Na3ScU2Te6 in C2/m by r²SCAN+rVV10 => mean Bader basin volume (Na) 10.1 Å³, mean Bader basin volume (Sc) 12.4 Å³, mean Bader basin volume (U) 24.2 Å³, mean Bader basin volume (Te) 47.7 Å³
MnPt2Au in I4/mmm by r²SCAN => mean Bader basin volume (Mn) 10.1 Å³, mean Bader basin volume (Pt) 17.7 Å³, mean Bader basin volume (Au) 17.0 Å³
Hf3Ni4P4 in Immm by r²SCAN => mean Bader basin volume (Hf) 12.5 Å³, mean Bader basin volume (Ni) 11.1 Å³, mean Bader basin volume (P) 16.6 Å³
LiSrAlSb2 in P3m1 by r²SCAN+rVV10 => mean Bader basin volume (Li) 3.8 Å³, mean Bader basin volume (Sr) 20.7 Å³, mean Bader basin volume (Al) 12.4 Å³, mean Bader basin volume (Sb) 50.9 Å³
SrPdIn in C2/m by r²SCAN => mean Bader basin volume (Sr) 20.8 Å³, mean Bader basin volume (Pd) 26.9 Å³, mean Bader basin volume (In) 32.2 Å³
SrYAuSi3 in Fmmm by r²SCAN => mean Bader basin volume (Sr) 17.7 Å³, mean Bader basin volume (Y) 16.9 Å³, mean Bader basin volume (Au) 28.6 Å³, mean Bader basin volume (Si) 21.8 Å³
CsBiCuF6 in P1 by r²SCAN+U => mean Bader basin volume (Cs) 36.8 Å³, mean Bader basin volume (Bi) 19.8 Å³, mean Bader basin volume (Cu) 9.6 Å³, mean Bader basin volume (F) 16.2 Å³
monoclinic MnSb2S4 by r²SCAN+rVV10 => mean Bader basin volume (Mn) 11.4 Å³, mean Bader basin volume (Sb) 22.4 Å³, mean Bader basin volume (S) 27.1 Å³
YSc2HfP4 in P2/m by r²SCAN => mean Bader basin volume (Y) 14.1 Å³, mean Bader basin volume (Sc) 10.7 Å³, mean Bader basin volume (Hf) 13.7 Å³, mean Bader basin volume (P) 26.6 Å³
Y2VRu5Si2 in P4/mbm by r²SCAN => mean Bader basin volume (Y) 13.4 Å³, mean Bader basin volume (V) 10.7 Å³, mean Bader basin volume (Ru) 19.4 Å³, mean Bader basin volume (Si) 10.8 Å³
Sc5ZrN6 in C2/m by r²SCAN => mean Bader basin volume (Sc) 8.8 Å³, mean Bader basin volume (Zr) 10.8 Å³, mean Bader basin volume (N) 13.8 Å³
CaPS4 in P-1 by r²SCAN+rVV10 => mean Bader basin volume (Ca) 14.0 Å³, mean Bader basin volume (P) 10.1 Å³, mean Bader basin volume (S) 31.0 Å³
Na10Mn2O9 in P-1 by r²SCAN+U => mean Bader basin volume (Na) 9.4 Å³, mean Bader basin volume (Mn) 9.3 Å³, mean Bader basin volume (O) 20.7 Å³
hexagonal tripotassium bismuthide in P63cm by r²SCAN+rVV10 => mean Bader basin volume (K) 28.7 Å³, mean Bader basin volume (Bi) 88.8 Å³
Ti2Rh3Sn in P-3m1 by r²SCAN => mean Bader basin volume (Ti) 9.5 Å³, mean Bader basin volume (Rh) 18.9 Å³, mean Bader basin volume (Sn) 17.6 Å³
LiCl5 in Cm by r²SCAN+rVV10 => mean Bader basin volume (Li) 3.7 Å³, mean Bader basin volume (Cl) 28.5 Å³
ScHfCo10 in Pmmm by r²SCAN => mean Bader basin volume (Sc) 10.8 Å³, mean Bader basin volume (Hf) 13.9 Å³, mean Bader basin volume (Co) 13.0 Å³
ScZrAu6 in Pmm2 by r²SCAN => mean Bader basin volume (Sc) 10.3 Å³, mean Bader basin volume (Zr) 12.9 Å³, mean Bader basin volume (Au) 20.3 Å³
La2Mg12Pt7 in P-6 by r²SCAN => mean Bader basin volume (La) 22.6 Å³, mean Bader basin volume (Mg) 6.6 Å³, mean Bader basin volume (Pt) 41.7 Å³
TaNb2S6 in C2/m by r²SCAN+rVV10 => mean Bader basin volume (Ta) 11.8 Å³, mean Bader basin volume (Nb) 12.3 Å³, mean Bader basin volume (S) 24.0 Å³
Tl2Ca(SeO3)2 in C2/m by r²SCAN+rVV10 => mean Bader basin volume (Tl) 28.1 Å³, mean Bader basin volume (Ca) 12.0 Å³, mean Bader basin volume (Se) 14.9 Å³, mean Bader basin volume (O) 15.5 Å³
Li5Cu4P6 in Immm by r²SCAN => mean Bader basin volume (Li) 3.5 Å³, mean Bader basin volume (Cu) 13.9 Å³, mean Bader basin volume (P) 23.0 Å³
Mg6CdZnO8 in P4/mmm by r²SCAN => mean Bader basin volume (Mg) 4.6 Å³, mean Bader basin volume (Cd) 12.0 Å³, mean Bader basin volume (Zn) 8.8 Å³, mean Bader basin volume (O) 13.9 Å³
TlNiNpS3 in P21/m by r²SCAN => mean Bader basin volume (Tl) 30.5 Å³, mean Bader basin volume (Ni) 12.4 Å³, mean Bader basin volume (Np) 19.7 Å³, mean Bader basin volume (S) 27.8 Å³
Ac2HfP2N6 in R-3m by r²SCAN => mean Bader basin volume (Ac) 22.1 Å³, mean Bader basin volume (Hf) 10.0 Å³, mean Bader basin volume (P) 5.3 Å³, mean Bader basin volume (N) 14.8 Å³
Cs2Bi2SnS6 in C2/m by r²SCAN+rVV10 => mean Bader basin volume (Cs) 37.2 Å³, mean Bader basin volume (Bi) 22.2 Å³, mean Bader basin volume (Sn) 14.8 Å³, mean Bader basin volume (S) 31.4 Å³
Y2MgZn6 in P-3m1 by r²SCAN => mean Bader basin volume (Y) 17.3 Å³, mean Bader basin volume (Mg) 6.8 Å³, mean Bader basin volume (Zn) 21.1 Å³
W3Mo8 in C2/m by r²SCAN => mean Bader basin volume (W) 16.8 Å³, mean Bader basin volume (Mo) 15.3 Å³
NaZnMoO4(OH) in Pnma by r²SCAN => mean Bader basin volume (Na) 9.1 Å³, mean Bader basin volume (Zn) 9.0 Å³, mean Bader basin volume (Mo) 11.0 Å³, mean Bader basin volume (O) 16.0 Å³, mean Bader basin volume (H) 1.7 Å³
Cs3Tl2NpCl9 in P-3m1 by r²SCAN+U => mean Bader basin volume (Cs) 44.7 Å³, mean Bader basin volume (Tl) 30.7 Å³, mean Bader basin volume (Np) 18.2 Å³, mean Bader basin volume (Cl) 37.8 Å³
C4H6AuClN2 in P-1 by r²SCAN+rVV10 => mean Bader basin volume (Au) 27.4 Å³, mean Bader basin volume (C) 9.8 Å³, mean Bader basin volume (N) 11.9 Å³, mean Bader basin volume (H) 5.9 Å³, mean Bader basin volume (Cl) 30.4 Å³
ordered NiGa0.8Al0.2 in P4/mmm by r²SCAN => mean Bader basin volume (Ni) 13.1 Å³, mean Bader basin volume (Ga) 11.9 Å³, mean Bader basin volume (Al) 5.7 Å³